1. amorphous In-Ga-Zn-O (In:Ga:Zn = 1:1:2), Ga atom (bonded to 4 O; 3.98 Å from the defect) at an O vacancy holding one H (charge +1; as H on metal; the missing O was bonded to 1 In and 2 Zn; nearest metals Zn at 1.9 Å, Zn at 1.9 Å, In at 2.8 Å, Ga at 3.2 Å and Ga at 3.4 Å): r²SCAN (remark: such values missed their lab check; a learned potential made the glass) quadrupole coupling C_Q of ⁷¹Ga 11.9 MHz, field-gradient asymmetry η 0.75
2. hexagonal La2O3 [P-3m1], Ge on La's site next to N on O's site, charge +3, spin 1/2, on the O site with 4 La at a mean 2.39 Å, about C1 symmetry, nucleus: La with 7 O at 2.32 to 2.85 Å and 1 N at 2.86 Å, 2.86 Å from the atom with the most spin: DD-PBE0 on HSE06 geometries (remark: the isotropic part lacks core polarization) isotropic ¹³⁹La hyperfine coupling a -15.3 MHz, axial ¹³⁹La hyperfine coupling b (A∥ = a + 2b) 3.27 MHz
3. aqueous speciation reaction [Hf(C5H7O2)(OH)3(H2O)] + C5H8O2 = [Hf(C5H7O2)2(OH)2(H2O)] + H2O, ligand, in any protonation state: acetylacetonate: ωB97M-V/SMD//B3LYP-D4 with no outer waters (remark: not checked against measurements, and ωB97M-V/SMD's mean absolute error on binding constants is 9.3 log units) log10 of the equilibrium constant at 25 °C 3.0, standard Gibbs energy of reaction at 25 °C -17.1 kJ/mol
4. InAlP2 [P-4m2], interstitial Ru: r²SCAN (remark: the spin is unsure; a lower state may be missing) local moment on the Ru atom (charge 0, in its PAW sphere) 1.41 μB, local moment on the Ru atom (charge -1, in its PAW sphere) 0.61 μB